Simulation summary

At the r2SCAN+rVV10 level, a Sb atom (in Cl2Sb; bonded to 2 Cl, and to O of the surface) of the adsorbed product of the step O-H* + SbCl3 → O-SbCl2* + HCl on α-cristobalite SiO$_2$(101) with 4.9 Q³ silanols/nm² (surface concentration Γ = 0.61 nm⁻²) (remark: the product may have lower forms) shows a smallest bonded Sb–Cl distance of 2.36 Å, a max. Sb-Cl bond distance of 2.41 Å, an adsorbate–substrate bond distance d(Sb–O) of 1.93 Å and a height h above the top non-H atom of the adsorbate-free slab of 1.2 Å.